TiVNi (I4mm, no. 107), cell parameters taken from TiNbNi; r²SCAN; density of states within about 0.2 eV of the Fermi level: 0.867 states/eV per atom; mean Fermi velocity: 2.380 10⁵ m/s; Drude plasma energy (mean over directions): 3.066 eV; Drude plasma energy (in the basal plane): 3.184 eV; Drude plasma energy (along c): 2.815 eV; resistivity times mean free path, ρλ (mean over directions): 14.88 10⁻¹⁶ Ω m²